First-principles data

TaPd6Ag (P4/mmm) | r²SCAN | interband ε2 (0.5 eV): 24 | interband ε2 (0.75 eV): 15 | interband ε2 (1 eV): 17 | interband ε2 (1.25 eV): 21 | interband ε2 (1.5 eV): 29 | interband ε2 (2 eV): 48
La2YMg9 (R-3m) | r²SCAN | interband ε2 (3 eV): 9.9 | interband ε2 (5 eV): 2.9
Ni5SbSe2 (I4/mmm) | r2SCAN+rVV10 | interband ε2 (3 eV): 4.9 | interband ε2 (5 eV): 8.4
YSb2 (Cmce) | r2SCAN+rVV10 | interband ε2 (0.5 eV): 43 | interband ε2 (0.75 eV): 26 | interband ε2 (1 eV): 23 | interband ε2 (1.25 eV): 19 | interband ε2 (1.5 eV): 15 | interband ε2 (2 eV): 13
Sr2Au4Ge3As (P-4m2) | r²SCAN | interband ε2 (3 eV): 10 | interband ε2 (5 eV): 6.8
AgZn2Al2 (R-3m) | r²SCAN | interband ε2 (0.5 eV): 78 | interband ε2 (0.75 eV): 129 | interband ε2 (1 eV): 111 | interband ε2 (1.25 eV): 90 | interband ε2 (1.5 eV): 54 | interband ε2 (2 eV): 24
BaAg6P2 (P4/mmm) | r²SCAN | interband ε2 (3 eV): 8.5 | interband ε2 (5 eV): 5.3
HfTiPdCu (P4mm) | r²SCAN | interband ε2 (0.5 eV): 16 | interband ε2 (0.75 eV): 36 | interband ε2 (1 eV): 47 | interband ε2 (1.25 eV): 44 | interband ε2 (1.5 eV): 25 | interband ε2 (2 eV): 22